Computed values

Within MACE-MPA-0 (machine-learned potential), LiInTe2 in Imma is found to have a transverse sound velocity v_t of the polycrystalline aggregate of 1.592 km s⁻¹ and an elastic Debye temperature θ_D of 174.2 K.
Within PET-MAD-S 1.6 (machine-learned potential), stannite SnCdCu2Se4 in I-42m, no. 121 (+0.5% biaxial strain in the (001) plane) is found to have an energy difference ΔE with respect to the unstrained lattice of 0.214 meV per atom and a mean in-plane stress σ_∥ (positive = tensile) of 0.277 GPa.
orthorhombic Nb2MgO6 in Cmmm, no. 65 was studied in SevenNet-0 (machine-learned potential), where its lowest zone-center optical phonon frequency (negative if imaginary) equals -118.8 cm⁻¹.
tetragonal HgMg2SeTe2 in I-4m2, no. 119 (+3.6% biaxial strain in the (001) plane, other dimensions held) was studied in PBEsol, where its average nearest-neighbor distance equals 2.766 Å, its shortest Hg–X distance (X in the first shell) equals 2.868 Å and its first-shell Hg bond distance (max.) equals 2.868 Å.
Within PBEsol, a sheet of HgZnCl4 (on the lattice of HgZnBr4) is found to have an IP of 7.54 eV.
Within PET-OMat-S (machine-learned potential), tetragonal CuMgPI in P4/mmm, no. 123 is found to have a ΔE_f of -0.06 eV per atom.
Within PBE, GaAl2NP2 in I-4m2 is found to have a ΔE_f of -0.59 eV per atom.
Within HSE06, a two-dimensional crystal of Sn3S2Se4 (-0.8% biaxial strain in its plane) is found to have a theoretical direct band gap of 1.545 eV.
Ca2H3NO6 in P-62m was studied in PBEsol (remark: doubtful: the cell is unstable against strain in DFT), where its incompressibility equals 68 GPa.
Within PET-OMat-S+D3(BJ) (machine-learned potential), monoclinic Hg5SeTe4 in Cm, no. 8 (+1% biaxial strain in the (001) plane, other dimensions held) is found to have an energy difference ΔE with respect to the unstrained lattice of 1.928 meV per atom and a mean in-plane stress σ_∥ (positive = tensile) of 0.885 GPa.
Within PBE+U, monoclinic CoV3P4O16 in Pm, no. 6 is found to have a largest on-site spin moment of 2.760 μB.
CuPt-ordered Ga2AsSb was studied in PBE, where its a-axis lattice constant equals 4.238 Å, its unit cell dimension c equals 20.77 Å, its ρ_calc equals 5.183 g cm⁻³ and its average nearest-neighbor distance equals 2.544 Å.
Within CHGNet 0.3.0+D3(BJ) (machine-learned potential), rhombohedral AlInN2 in R-3m, no. 166 (-0.5% biaxial strain in the (0001) plane) is found to have a volume per atom of 10.5 Å3/atom.
monoclinic SrSeS in Cc, no. 9 was studied in LDA, where its harmonic average of the effective mass of holes over crystal directions equals 1.090 mₑ, its Voigt–Reuss–Hill shear modulus equals 20.21 GPa and its Young's modulus (Voigt–Reuss–Hill average) equals 53.16 GPa.
Within LDA, orthorhombic TiZr2HfSi4 in Pmm2, no. 25 (at 4 GPa) is found to have a mean density of states in a window of roughly ±0.2 eV centred on E_F of 0.400 states/eV per atom.
fluorite-type BaCl2 was studied in PBE, where its harmonic average of the effective mass of holes over crystal directions equals 1.266 mₑ.